First-principles data

We ran GW (G₀W₀@HSE06) on AgCuSc2Se4 (I-42m) and found that its calculated lowest direct bandgap is 2.604 eV.